We ran r2SCAN+D3(BJ) on CuLaS2 in No. 156 (remark: without LO-TO splitting) and found that its highest-frequency Γ mode without LO–TO splitting is 330 cm^-1.
We ran DFT-PBEsol on Mg2Hg2Se3Te in R3m (remark: without LO-TO splitting) and found that its highest-frequency Γ mode without LO–TO splitting is 302 cm^-1.
We ran PET-OMat-S (machine-learned potential) on InLiSb in No. 164 (remark: without LO-TO splitting) and found that its highest-frequency Γ mode without LO–TO splitting is 288 cm^-1.
We ran DFT-PBEsol on Zr2CoSi2 in C2/m (-2% uniaxial strain along [100]) (remark: without LO-TO splitting) and found that its highest-frequency Γ mode without LO–TO splitting is 429 cm^-1.
When Nb2Se5 in No. 15 is calculated with MACE-MPA-0 (machine-learned potential) (remark: without LO-TO splitting), the highest-frequency Γ mode without LO–TO splitting is 248 cm^-1.
We ran PET-OMat-S (machine-learned potential) on In4B2N4AsP in No. 8 (remark: without LO-TO splitting) and found that its highest-frequency Γ mode without LO–TO splitting is 908 cm^-1.
When Sr2SeH2 in I4/mmm is calculated with DFT-PBEsol (remark: without LO-TO splitting), the highest-frequency Γ mode without LO–TO splitting is 930 cm^-1.
We ran DFT-HSE06 on Ru2LaSiAs in No. 107 (remark: without LO-TO splitting) and found that its highest-frequency Γ mode without LO–TO splitting is 377 cm^-1.
We ran DFT-r2SCAN on ordered MgS0.2Se0.8 in No. 71 (+1.2% [010] uniaxial strain) (remark: without LO-TO splitting) and found that its highest-frequency Γ mode without LO–TO splitting is 324 cm^-1.
We ran DFT-HSE06 on NiPtCaSi2 in No. 119 (remark: without LO-TO splitting) and found that its highest-frequency Γ mode without LO–TO splitting is 372 cm^-1.
When AlZnAuSc in No. 216 is calculated with PET-OMAD-S (machine-learned potential) (remark: without LO-TO splitting), the highest-frequency Γ mode without LO–TO splitting is 241 cm^-1.
When Al3BN2P2 in P-4m2 is calculated with DFT (LDA) (remark: without LO-TO splitting), the highest-frequency Γ mode without LO–TO splitting is 724 cm^-1.
When NbPt2Zn3 in P4/mmm is calculated with PET-OMat-S (machine-learned potential) (remark: without LO-TO splitting), the highest-frequency Γ mode without LO–TO splitting is 215 cm^-1.
We ran vdW-DF3-opt1 on PdV in No. 123 (remark: without LO-TO splitting) and found that its highest-frequency Γ mode without LO–TO splitting is 239 cm^-1.
We ran PET-MAD-S 1.6 (machine-learned potential) on Sn2GaAg in No. 123 (remark: without LO-TO splitting) and found that its highest-frequency Γ mode without LO–TO splitting is 118 cm^-1.
When LaK2RbI6 in No. 146 is calculated with DFT-PBEsol (remark: without LO-TO splitting), the highest-frequency Γ mode without LO–TO splitting is 135 cm^-1.
We ran r2SCAN+D3(BJ) on SnPd5Se2 in No. 139 ((001)-plane biaxial strain: +1.5%) (remark: without LO-TO splitting) and found that its highest-frequency Γ mode without LO–TO splitting is 219 cm^-1.
We ran DFT-r2SCAN on NiHf6Ge2 in No. 189 (-0.5% [0001] uniaxial strain) (remark: without LO-TO splitting) and found that its highest-frequency Γ mode without LO–TO splitting is 227 cm^-1.
We ran DFT-r2SCAN on AlGa3B3N7 in No. 160 (at 4 GPa) (remark: without LO-TO splitting) and found that its highest-frequency Γ mode without LO–TO splitting is 1228 cm^-1.
When Ni2Re in No. 63 is calculated with SevenNet-0 (machine-learned potential) (remark: without LO-TO splitting), the highest-frequency Γ mode without LO–TO splitting is 233 cm^-1.
When Al2GaN3 in No. 44 (constrained to the ScAl2N3 lattice) is calculated with DFT-PBEsol (remark: without LO-TO splitting), the highest-frequency Γ mode without LO–TO splitting is 634 cm^-1.
We ran PET-OMAD-S+D3(BJ) (machine-learned potential) on Ga4NP2As in No. 121 ([110]–[001] shear strain: +5.4%) (remark: without LO-TO splitting) and found that its highest-frequency Γ mode without LO–TO splitting is 555 cm^-1.
We ran MEAM (force field) on MnCoNi4 in Pmm2 (at 10 GPa) (remark: without LO-TO splitting) and found that its highest-frequency Γ mode without LO–TO splitting is 341 cm^-1.
We ran PET-OMat-S (machine-learned potential) on GaZr3Hf2 in No. 123 (remark: without LO-TO splitting) and found that its highest-frequency Γ mode without LO–TO splitting is 185 cm^-1.